Within r²SCAN, defect complex of an oxygen vacancy and an added nitrogen atom near the a-Al₂O₃/a-InGaZn₄O₇ heterointerface (0.2 Å into the a-Al₂O₃ from interface 1) (remark: one site in one model; shallow levels aren't counted; a charge that is stable in HSE06 wasn't tried in r2SCAN) is found to have a stable defect charge at E_F − E_V = 0, with E_V that of a-InGaZn₄O₇ of 1 e and a q(E_F = E_CBM), a-InGaZn₄O₇ of -1 e.